DFT results

- rhombohedral Al₂Ga₂BAs₅ (#160), +1.5% isotropic strain within the (10-10) plane: r2SCAN (remark: without LO-TO splitting) highest zone-center phonon 623 cm-1
- Er2BiS2 (I4/mmm): SevenNet-l3i5 (machine-learned potential) (remark: doubtful: it relaxed to a cell whose proportions differ from the given one's by over 8%; without LO-TO splitting) highest zone-center phonon 308 cm-1
- orthorhombic ordered Ag₂ZnIn₀.₅Ga₀.₅ (#65): PBEsol (remark: without LO-TO splitting) highest zone-center phonon 178 cm-1
- monoclinic Ga₂InP₃ (#12): PBEsol (remark: without LO-TO splitting) highest zone-center phonon 456 cm-1
- tetragonal CuSrSeF (#129), ε_[110] = -1%, uniaxial: r2SCAN (remark: without LO-TO splitting) highest zone-center phonon 312 cm-1
- trigonal CdSr₂I₆ (#162), under 1.5 GPa: HSE06+D3 (remark: without LO-TO splitting) highest zone-center phonon 148 cm-1
- tetragonal NbCsNa₂O₄ (#121): HSE06 (remark: without LO-TO splitting) highest zone-center phonon 831 cm-1
- monoclinic SrOBr (#12): HSE06+D3 (remark: without LO-TO splitting) highest zone-center phonon 920 cm-1